Computed values

When the C-S pair (CB–SN) in c-boron nitride (charge +1, spin 1/2, about C3v symmetry, nucleus: B with 4 N at 1.54 to 1.56 Å, 2.28 Å from the atom with the most spin, mean of 3 alike) is calculated with PBEsol on HSE06 geometries, the ¹¹B Fermi contact term A_iso is 8.63 MHz, the b(¹¹B) (A∥ = a + 2b) is 0.98 MHz, the ¹¹B quadrupolar coupling constant CQ is 0.39 MHz and the local spin population from Voronoi analysis is 0.016 electrons.